First-principles data

When CuTa2W in Fm-3m is calculated with DFT (PBEsol), the near-Fermi-level density of states (DOS, window half-width ≈ 0.2 eV) is 0.842 states/eV per atom, the average band velocity magnitude at EF is 3.470 10⁵ m/s, the isotropic shear modulus μ (Hill approximation) is 65.37 GPa, the modulus of elasticity (Hill average) is 178.8 GPa, the second-order elastic constant C11 is 271.2 GPa and the second-order elastic constant C12 is 202.0 GPa.
When Pt2RuZn in P4/mmm is calculated with DFT (LDA), the near-Fermi-level density of states (DOS, window half-width ≈ 0.2 eV) is 0.889 states/eV per atom and the average band velocity magnitude at EF is 3.826 10⁵ m/s.
We ran DFT (PBEsol) on alpha-titanium in P63/mmc (+1% uniaxial strain parallel to [11-20]) and found that its near-Fermi-level density of states (DOS, window half-width ≈ 0.2 eV) is 1.137 states/eV per atom, its average band velocity magnitude at EF is 2.678 10⁵ m/s, its E(ε) − E(0) is 0.816 meV atom⁻¹ and its uniaxial stress (tension positive) is 1.317 GPa.
When CMoNNb in P-6m2 is calculated with hybrid DFT (HSE06), the near-Fermi-level density of states (DOS, window half-width ≈ 0.2 eV) is 0.267 states/eV per atom.
When CdSe4Sn4Te in Imm2 (with the lattice vectors of CdZn4Se4Te) is calculated with DFT (r2SCAN), the near-Fermi-level density of states (DOS, window half-width ≈ 0.2 eV) is 0.390 states/eV per atom.
When CuO4Sr2Zn in P4/mmm (-1% (001) biaxial strain) is calculated with DFT (LDA), the near-Fermi-level density of states (DOS, window half-width ≈ 0.2 eV) is 0.083 states/eV per atom.
We ran DFT (PBEsol) on Cu3O4Sr in Cmmm (-0.5% uniaxial strain parallel to [010]) and found that its near-Fermi-level density of states (DOS, window half-width ≈ 0.2 eV) is 0.319 states/eV per atom, its degree of spin polarisation around EF is 0.23 % and its maximum spin magnetic moment on a single atom is 0.168 μ_B.
We ran DFT (r2SCAN) on Ru2AlSi2 in P-3m1 (on the lattice of Co2AlSi2) and found that its near-Fermi-level density of states (DOS, window half-width ≈ 0.2 eV) is 0.438 states/eV per atom.
When Al5Cu in Pmmm (with the lattice vectors of AgAl5) is calculated with hybrid DFT (HSE06), the near-Fermi-level density of states (DOS, window half-width ≈ 0.2 eV) is 0.294 states/eV per atom.
When CoInSi in P21/m (+3% (010) biaxial strain) is calculated with WC+SOC, the near-Fermi-level density of states (DOS, window half-width ≈ 0.2 eV) is 0.543 states/eV per atom.
We ran DFT (LDA) on ordered Hf0.5Zr0.5PtGa2 in Amm2 (pressure: 16 GPa) and found that its near-Fermi-level density of states (DOS, window half-width ≈ 0.2 eV) is 0.344 states/eV per atom.
We ran DFT (r2SCAN) on CuIn4Ni in P4/mmm (pressure: 6 GPa) and found that its near-Fermi-level density of states (DOS, window half-width ≈ 0.2 eV) is 0.317 states/eV per atom.
When CuHfTi in I4mm is calculated with mBEEF, the near-Fermi-level density of states (DOS, window half-width ≈ 0.2 eV) is 0.540 states/eV per atom and the average band velocity magnitude at EF is 3.538 10⁵ m/s.
We ran HSE12s on LuPtRh in Imma and found that its near-Fermi-level density of states (DOS, window half-width ≈ 0.2 eV) is 0.701 states/eV per atom.
We ran rMS-RPBEl on ordered W0.5Mo0.5Si in Imm2 and found that its near-Fermi-level density of states (DOS, window half-width ≈ 0.2 eV) is 0.364 states/eV per atom and its average band velocity magnitude at EF is 4.461 10⁵ m/s.
We ran r²SCAN+D3(BJ) on HfPbSe3Te in P3m1 (+0.8% (0001) biaxial strain) and found that its near-Fermi-level density of states (DOS, window half-width ≈ 0.2 eV) is 0.163 states/eV per atom, its E(ε) − E(0) is 1.131 meV atom⁻¹ and its average in-plane normal stress (+ tensile, − compressive) is 0.833 GPa.
When AlMn3V2 in Cmmm is calculated with r²SCAN+rVV10 (remark: doubtful), the near-Fermi-level density of states (DOS, window half-width ≈ 0.2 eV) is 0.337 states/eV per atom, the degree of spin polarisation around EF is 57.83 % and the maximum spin magnetic moment on a single atom is 3.136 μ_B.
When P2Pd2Ta in P-3m1 is calculated with AM05, the near-Fermi-level density of states (DOS, window half-width ≈ 0.2 eV) is 0.465 states/eV per atom.
We ran DFT (r2SCAN) on Ag3PY in P4mm and found that its near-Fermi-level density of states (DOS, window half-width ≈ 0.2 eV) is 0.346 states/eV per atom, its direction-averaged Drude plasma frequency is 4.537 eV, its basal-plane Drude plasma energy ħω_p is 4.468 eV, its free-carrier plasma energy in the c direction is 4.671 eV, its mean ρ0 × λ over crystal directions is 17.34 10⁻¹⁶ Ω m² and its ab-plane ρ × λ is 16.46 10⁻¹⁶ Ω m².
We ran DFT (r2SCAN) on RuIr3 in Pm-3m and found that its near-Fermi-level density of states (DOS, window half-width ≈ 0.2 eV) is 0.895 states/eV per atom, its average band velocity magnitude at EF is 6.657 10⁵ m/s, its direction-averaged Drude plasma frequency is 10.13 eV, its mean ρ0 × λ over crystal directions is 3.998 10⁻¹⁶ Ω m² and its energy difference ΔE with respect to the I4/mmm phase is -0.13 meV atom⁻¹.
When GeSi3TaW in P4mm is calculated with DFT (LDA), the near-Fermi-level density of states (DOS, window half-width ≈ 0.2 eV) is 0.234 states/eV per atom.
When Ni2SiTi in P63/mmc (with the lattice vectors of ScNi2Si) is calculated with HISS, the near-Fermi-level density of states (DOS, window half-width ≈ 0.2 eV) is 0.669 states/eV per atom.
We ran DFT (r2SCAN) on W3Ag in Cmmm and found that its near-Fermi-level density of states (DOS, window half-width ≈ 0.2 eV) is 0.599 states/eV per atom and its average band velocity magnitude at EF is 5.337 10⁵ m/s.
When S4SnW in P-6m2 is calculated with vdW-DF-cx, the near-Fermi-level density of states (DOS, window half-width ≈ 0.2 eV) is 0.110 states/eV per atom.
When CuPd2Zn in Fm-3m is calculated with DFT (LDA), the near-Fermi-level density of states (DOS, window half-width ≈ 0.2 eV) is 0.164 states/eV per atom and the average band velocity magnitude at EF is 9.981 10⁵ m/s.
When Ca3In2Sn in Cmmm is calculated with DFT (PBEsol) (remark: doubtful), the near-Fermi-level density of states (DOS, window half-width ≈ 0.2 eV) is 0.350 states/eV per atom.
We ran DFT (LDA) on Cd2Y in Fd-3m and found that its near-Fermi-level density of states (DOS, window half-width ≈ 0.2 eV) is 1.023 states/eV per atom.
When Pt3Se4Te2 in P3m1 (+0.8% uniaxial strain parallel to [11-20]) is calculated with r²SCAN+rVV10, the near-Fermi-level density of states (DOS, window half-width ≈ 0.2 eV) is 0.294 states/eV per atom.
We ran hybrid DFT (HSE06) on CaLaPd2Sb2 in P-3m1 and found that its near-Fermi-level density of states (DOS, window half-width ≈ 0.2 eV) is 0.286 states/eV per atom, its isotropic shear modulus μ (Hill approximation) is 29.48 GPa, its modulus of elasticity (Hill average) is 77.48 GPa, its second-order elastic constant C11 is 146.0 GPa, its second-order elastic constant C12 is 94.41 GPa and its second-order elastic constant C13 is 35.45 GPa.
When Nb8Cr in I4/mmm is calculated with DFT (r2SCAN), the near-Fermi-level density of states (DOS, window half-width ≈ 0.2 eV) is 1.313 states/eV per atom.
When In2B2P3As in P-4m2 is calculated with DFT (PBEsol), the near-Fermi-level density of states (DOS, window half-width ≈ 0.2 eV) is 0.152 states/eV per atom, the isotropic shear modulus μ (Hill approximation) is 27.52 GPa, the modulus of elasticity (Hill average) is 75.35 GPa, the second-order elastic constant C11 is 127.4 GPa, the second-order elastic constant C12 is 83.63 GPa and the second-order elastic constant C13 is 67.92 GPa.
When dimanganese nitride in P63/mmc (pressure: 2 GPa) is calculated with LAK, the near-Fermi-level density of states (DOS, window half-width ≈ 0.2 eV) is 0.875 states/eV per atom.